Computed values

formula; symmetry; method; result
Sc5Rh2 intermetallic; C2/c; r2SCAN; bulk modulus B 82 GPa
copper ruthenium oxide CuRuO3; Im-3; r²SCAN+U; "imaginary part of the interband dielectric function at 0.5 eV 28; imaginary part of the interband dielectric function at 0.75 eV 7.8; imaginary part of the interband dielectric function at 1 eV 2.2; imaginary part of the interband dielectric function at 1.25 eV 2.8; imaginary part of the interband dielectric function at 1.5 eV 4.4; imaginary part of the interband dielectric function at 2 eV 5.7"
MnCrAsO6; P42nm; r²SCAN+U shifted to the HSE06 gap; "long-wavelength index of refraction 2.37; ion-clamped dielectric constant 5.63; optical constant n at 589 nm 2.50; static electronic birefringence 0.166; birefringence Δn at 589 nm 0.173; absorption threshold for vertical transitions at α = 1 μm⁻¹ 2.96 eV"
V9O21(PO4); I-4; r2SCAN; "Vzz at the P nucleus 2.25 ×10²¹ V/m²; ηQ(P) 0.00"
manganese palladium telluride Mn2Pd9Te; P4/mmm; r2SCAN; "average QTAIM charge of Mn 0.97 e; average QTAIM charge of Pd -0.25 e; average QTAIM charge of Te 0.35 e"
Ba6IrPd2Au intermetallic; R3; r2SCAN; "average QTAIM charge of Ba 1.04 e; average QTAIM charge of Ir -1.94 e; average QTAIM charge of Pd -1.50 e; average QTAIM charge of Au -1.31 e"
C36H44; P-1; r²SCAN+rVV10; enthalpy of formation -0.08 eV per atom
Rb3CdNp2O9; P-3m1; r2SCAN; "dNN(Np–O) 1.97 Å; dNN(Cd–O) 2.32 Å; dNN(Rb–O) 3.01 Å"
CdPd2PtO6; Cmmm; r2SCAN; "imaginary part of the interband dielectric function at 0.5 eV 8.5; imaginary part of the interband dielectric function at 0.75 eV 10; imaginary part of the interband dielectric function at 1 eV 3.3; imaginary part of the interband dielectric function at 1.25 eV 17; imaginary part of the interband dielectric function at 1.5 eV 13; imaginary part of the interband dielectric function at 2 eV 16"
BaAgAu2Zn; I-4m2; r2SCAN; "unscreened Drude plasma energy 4.95 eV; position of the lowest plasmon resonance 7.50 eV; −ε1/ε2 at 633 nm 0.79; total solar absorptance of an opaque surface 34 %; visible light transmittance of a 10 nm film 36 %; spectral width of the hyperbolic regime 0.00 eV"
MgAg12In3; P4/mmm; r2SCAN; "imaginary part of the interband dielectric function at 0.5 eV 86; imaginary part of the interband dielectric function at 0.75 eV 31; imaginary part of the interband dielectric function at 1 eV 14; imaginary part of the interband dielectric function at 1.25 eV 11; imaginary part of the interband dielectric function at 1.5 eV 11; imaginary part of the interband dielectric function at 2 eV 5.2"
HfNi3 intermetallic; P63/mmc; r2SCAN; ρλ along the worst axis 52.8 ×10⁻¹⁶ Ω m²